{"formula": "Pt3NiZn", "sg": "Cmcm, No. 63", "case": "spins alternating (001) planes", "xc": "optPBE-vdW", "remark": "doubtful: it includes the strain energy of another functional's geometry", "E − E(FM start) [meV per Ni atom]": 12.12}
{"formula": "Ti3RuZn2", "sg": "P4/mmm", "case": "+3% uniaxial strain along [001]", "xc": "WC", "density of states within about 0.2 eV of the Fermi energy [states/eV per atom]": 0.497}
{"formula": "Al7PAs6", "sg": "R3m, No. 160", "xc": "HSE03", "computed VBM–CBM gap [eV]": 1.90}
{"formula": "beta-indium monoselenide", "sg": "P63/mmc, No. 194", "case": "+2.4% shear strain between [1-100] and [11-20]", "xc": "HSE06+D3", "avg. NN distance rNN [Å]": 2.634, "shortest In–X distance (X in the first shell) [Å]": 2.634, "first-shell In bond distance (max.) [Å]": 2.789}
{"formula": "SrZrTi2O7", "sg": "C2", "xc": "rigid-ion Morse (force field)", "remark": "without LO-TO splitting", "highest optical phonon frequency at Γ [cm⁻¹]": 882}
{"formula": "ordered Mg0.5Hg0.5Se0.25Te0.75", "sg": "R3m, No. 160", "xc": "r²SCAN", "D_calc [g cm⁻³]": 5.739, "avg. NN distance rNN [Å]": 2.731, "cell parameter a [Å]": 4.555, "c-axis length [Å]": 44.04, "average of the 4 shortest interatomic distances from the Mg site [Å]": 2.756}
{"formula": "Ni2GeS4", "sg": "Fd-3m, No. 227", "xc": "DFT-LDA", "lowest optical-branch frequency at the BZ center (negative for an imaginary mode) [cm⁻¹]": 94.59}
{"formula": "Co4PtGe4", "sg": "I4/mmm, No. 139", "xc": "GGA-PBEsol", "formation energy per atom [eV/atom]": 0.05}